## SrLaPt2P2 (P-3m1)
vdW-DF-cx results
formation energy: -1.29 eV/atom

## SnSe (P3m1, no. 156)
rVV10 results
remark: doubtful: it relaxed to a cell whose proportions differ from the given one's by over 8%
electronic DOS in a window of about ±0.2 eV centered on the Fermi energy: 0.070 states/eV per atom

## HfPtS2Se2 (C2/m, no. 12)
TM results
remark: doubtful: it includes the strain energy of another functional's geometry
formation energy: -0.90 eV/atom

## anti-ThCr2Si2-type Gd2BiO2, biaxial ε∥ = -1%, (001) plane
DFT (PBEsol) results
minimum optical phonon frequency ω_min at the Γ point (imaginary modes negative): 59.71 cm^-1